Computed values

compound & symmetry & method & remark & formation enthalpy [eV per atom] \\
\hline
ordered Ge$_{0.5}$Si$_{0.5}$O$_{2}$ & Cmmm & SevenNet-0 (machine-learned potential) & - & -2.13 \\
InSiP & R3m & WC & doubtful: it includes the strain energy of another functional's geometry & -0.08 \\
Mo$_{5}$Ru & P4/mmm & hybrid DFT (HSE06) & doubtful: it includes the strain energy of another functional's geometry & 0.13 \\
TiNi4 & I4/m & r²SCAN+rVV10 & - & -0.26 \\
AuCdI$_{3}$ & C2/m & HSE06+D3(BJ) & - & -0.65 \\
Ti$_{2}$Al$_{2}$CN & Imm2 & DFT (r2SCAN) & - & -0.65 \\
ScInN2 & Pmmn & DFT (r2SCAN) & - & -1.05 \\
In$_{6}$TeS$_{5}$ & Cm & r²SCAN+D3(BJ) & - & -0.69 \\